crystal & space group & system & theory & remark & result & experiment \\
\hline
Mg15PTe16 & R3m & - & DFT-PBEsol & - & calculated gap between filled and empty levels 0.426 eV & - \\
Ta3NbTi2C6 & P3m1 & Mn substituting for Ti (site 1 of 2), 1 in 8 & DFT-HSE06 & - & density of states within about 0.4 eV of the Fermi level 0.275 states/eV per atom; spin polarisation near the Fermi level 7.95 %; net spin moment of the cell 3.804 μB; largest spin moment on one atom 3.668 μB & - \\
ZnMgBa$_{2}$Ge$_{2}$ & C2/m, No. 12 & - & SevenNet-0 (machine-learned potential) & - & volume 30.0 Å³ per atom & - \\
LuLaO$_{3}$ & R-3, No. 148 & V$_{\mathrm{La}}^{0}$ center, 30-atom cell & DFT-r2SCAN & - & net spin moment of the cell 3 μB; largest spin moment on one atom 0.415 μB & - \\
Ga$_{2}$ScLa & Fm-3m, No. 225 & (1 1 0) surface plane, 5.0 Å film & PET-OMat-S (machine-learned potential) & - & surface energy 0.79 J/m² & - \\
GaHf$_{2}$N & P6$_{3}$/mmc, No. 194 & (10-10) surface plane, 8.3 Å film & PET-MAD-S 1.6 (machine-learned potential) & - & surface energy 2.48 J/m² & - \\
Al$_{6}$NiRu$_{5}$ & P4/mmm, No. 123 & Mo$_{\mathrm{Ru}}$ center (site 2 of 3), 1 in 20 & DFT-r2SCAN & - & density of states within about 0.4 eV of the Fermi level 0.564 states/eV per atom & - \\
BiAsSe3 & - & neutral Se vacancy (next to 3 As) in a sheet, 45-atom cell, from the pure elements & DFT-HSE06 & doubtful: it includes the strain energy of another functional's geometry & formation energy 1.61 eV & - \\
LuO2 & C2/m & (010) surface, 7.1 Å film & DFT (LDA) & - & calculated band gap 2.41 eV & - \\
ilmenite-type MgSiO$_{3}$ & - & Ag$_{\mathrm{Si}}$ center, 1 in 8 & DFT-HSE06 & - & calculated widest gap near the Fermi level 4.573 eV; calculated gap between filled and empty levels 0.982 eV; net spin moment of the cell 1 μB; largest spin moment on one atom 0.311 μB & undoped MgSiO3 (enstatite, Pbca): band gap = 8.8 eV (300 K, normal-incidence specular reflectance) \\
Co$_{3}$IrRu & - & (010)-oriented film, about 7 Å thick (on the ordered crystal's own axes), with Rh for the outermost Co & optPBE-vdW & - & work function 5.36 eV & - \\
FeMnSi & P3m1, No. 156 & Si$_{\mathrm{Fe}}^{0}$ center (next to 2 Mn and 6 Si), 36-atom cell & DFT-PBEsol & not the ground state & calculated gap between filled and empty levels 0.000 eV & - \\
Ga$_{4}$InP$_{4}$Sb & Imm2, No. 44 & (1 0 0) surface plane, 4.0 Å film & HISS & - & calculated smallest direct gap 2.488 eV & - \\
SnCdK$_{2}$ & Cmcm, No. 63 & In$_{\mathrm{Cd}}$ center, 1 in 8 & DFT-r2SCAN & - & lattice constant a 10.90 Å; lattice constant b 8.695 Å; lattice constant c 6.366 Å; mean distance from the doped site to its 2 nearest neighbours 2.782 Å; change in volume per atom -0.501 % & - \\
LiFeO3 & P1 & - & DFT-HSE06 & not the ground state & calculated widest gap near the Fermi level 2.369 eV; calculated gap between filled and empty levels 2.369 eV; largest spin moment on one atom 2.632 μB & - \\
Al$_{2}$Cu$_{3}$NiHf$_{2}$ & P3m1, No. 156 & (11-20) surface plane, 4.1 Å film & vdW-DF & - & density of states within about 0.2 eV of the Fermi level 0.710 states/eV per atom & - \\